First-principles data

According to r²SCAN, GdIr4B4 in P42/n has a magnetic moment per atom of 0.00 μ_B/atom.
According to r2SCAN+U+rVV10, CsKCuBr₄ in P2₁/m, no. 11 has a magnetic moment per atom of 0.00 μ_B/atom.
According to r²SCAN, Gd₄Zr₃O₁₂ in P1̄, no. 2 has a magnetic moment per atom of 0.00 μ_B/atom.
At the r²SCAN level, WCo₃ in I4/mmm, no. 139 shows a magnetic moment per atom of 0.54 μ_B/atom.
According to r²SCAN, Ti₂RhAu in P4/mmm, no. 123 has a magnetic moment per atom of 0.00 μ_B/atom.
According to r2SCAN+rVV10, KLiPuBr₆ in P3̄1c, no. 163 has a magnetic moment per atom of 0.44 μ_B/atom.
At the r²SCAN level, CePtZn in Pnma, no. 62 shows a magnetic moment per atom of 0.34 μ_B/atom.
According to r²SCAN, Mg₂CrTaN₄ in P2/m, no. 10 has a magnetic moment per atom of 0.00 μ_B/atom.
At the r2SCAN+U level, Ra₄CoRe₂O₁₂ in R3̄m, no. 166 shows a magnetic moment per atom of 0.16 μ_B/atom.
At the r2SCAN+U level, Cs2CoU3O12 in R-3m shows a magnetic moment per atom of 0.00 μ_B/atom.
According to r2SCAN+rVV10, CuMnSb₂Se₅ in Cmc2₁, no. 36 has a magnetic moment per atom of 0.45 μ_B/atom.
At the r²SCAN level, HfMnFe₄ in F4̄3m, no. 216 shows a magnetic moment per atom of 1.92 μ_B/atom.
At the r²SCAN level, FeCoZnGe in I4̄m2, no. 119 shows a magnetic moment per atom of 0.00 μ_B/atom.
At the r²SCAN level, Ra₂YIrO₆ in Fm3̄m, no. 225 shows a magnetic moment per atom of 0.20 μ_B/atom.
According to r²SCAN, AgPd2(PO4)2 in Fddd has a magnetic moment per atom of 0.08 μ_B/atom.
At the r²SCAN level, V₃IrN in Cmcm, no. 63 shows a magnetic moment per atom of 0.00 μ_B/atom.
According to r²SCAN, Nb2CoNi3 in P63/mmc has a magnetic moment per atom of 0.50 μ_B/atom.
At the r²SCAN level, PuMn₂Si₂ in I4/mmm, no. 139 shows a magnetic moment per atom of 0.00 μ_B/atom.
According to r²SCAN, La₆MgCo₂ in Immm, no. 71 has a magnetic moment per atom of 0.00 μ_B/atom.
At the r2SCAN+U level, Ti₅V(PO₄)₆ in P1, no. 1 shows a magnetic moment per atom of 0.00 μ_B/atom.
According to r²SCAN, Sc₅CSe₂ in Pbam, no. 55 has a magnetic moment per atom of 0.00 μ_B/atom.
According to r²SCAN, VCr₁₄Fe in Cmmm, no. 65 has a magnetic moment per atom of 0.07 μ_B/atom.
According to r²SCAN, TiCu6Zn6 in Immm has a magnetic moment per atom of 0.00 μ_B/atom.
According to r²SCAN, Ni15CuGe4 in P4/mmm has a magnetic moment per atom of 0.17 μ_B/atom.
At the r²SCAN level, Na₃LaU₂S₆ in C2/m, no. 12 shows a magnetic moment per atom of 0.50 μ_B/atom.
At the r²SCAN level, KFeNp2S4 in Cmcm shows a magnetic moment per atom of 0.00 μ_B/atom.
According to r²SCAN, K₂Hg₂IrO₆ in C2/m, no. 12 has a magnetic moment per atom of 0.00 μ_B/atom.
According to r2SCAN+U, RaSrMnWO6 in F-43m has a magnetic moment per atom of 0.00 μ_B/atom.
At the r²SCAN level, CoNi8 in I4/mmm shows a magnetic moment per atom of 0.87 μ_B/atom.
At the r²SCAN level, VFe₃Ga in Cmcm, no. 63 shows a magnetic moment per atom of 1.19 μ_B/atom.
At the r2SCAN+U level, MgCoP₂O₇ in C2, no. 5 shows a magnetic moment per atom of 0.00 μ_B/atom.
At the r²SCAN level, LaFeNi₂ in P6₃/mmc, no. 194 shows a magnetic moment per atom of 0.00 μ_B/atom.